DFT results

r2SCAN gives Ba4Zn3Ga5 (P-6m2) a bulk modulus of 38 GPa.
r2SCAN+U gives perovskite-type CuTa$_2$O$_6$ (Pmmm) a bulk modulus of 195 GPa.